Calculated properties

LaGeSe3 in P2_1/c, monoclinic
functional: r2SCAN+D4
ΔEf: -1.27 eV atom⁻¹

GaZnOF3 in Pmn2_1, orthorhombic
functional: r2SCAN+rVV10
V/N: 10.8 Å^3/atom

NiAs-type palladium monotelluride, (21-30)-oriented surface
functional: r2SCAN
E_surf: 0.50 J/m^2

Y4PoTe5 in Pmc21
functional: r2SCAN+rVV10
shear modulus of elasticity: 30 GPa
modulus of elasticity: 77 GPa

Ca3Ru4Si4 in I4/mmm
functional: r2SCAN
ΔEf: -0.75 eV atom⁻¹

ThY2RbSb2Te2 in R-3m, rhombohedral
functional: r2SCAN+rVV10
bulk modulus B: 47 GPa

MnHf3Ti7WO24 in P1
functional: HSE06
computed smallest valence-to-conduction band separation at the same k-point: 2.83 eV

Be3Ac4O9 in I2_13, cubic
functional: r2SCAN
shear modulus of elasticity: 29 GPa
modulus of elasticity: 79 GPa

AuBi6Ag7Cs14Cl42 in P-1, triclinic, (011)-oriented surface
functional: r2SCAN
E_surf: 0.23 J/m^2

Al4Co5Ge2 in P-3m1, trigonal
functional: r2SCAN
mass density: 6.83 g/cm³
energy above the convex hull of competing phases: 53 meV per atom
cohesive energy of the solid: 4.52 eV atom⁻¹
N(EF): 0.28 per eV per atom

WTi2O7 in P2_1/m, monoclinic
functional: r2SCAN+rVV10
ΔEf: -2.91 eV atom⁻¹

SnSiSeS in P2_1/m, monoclinic
functional: r2SCAN+rVV10
magnetic moment: 0.00 μ_B/atom

Cu33Y4 in P-3m1, trigonal, (10-11)-oriented surface
functional: r2SCAN
E_surf: 1.54 J/m^2

Pt2Ni3Co in P-1, triclinic
functional: r2SCAN
magnetic moment: 0.85 μ_B/atom

Ca2Nb2O7 in Fd-3m
functional: r2SCAN
magnetic moment: 0.00 μ_B/atom

YCo3B2 in P6/mmm
functional: r2SCAN
bulk modulus B: 206 GPa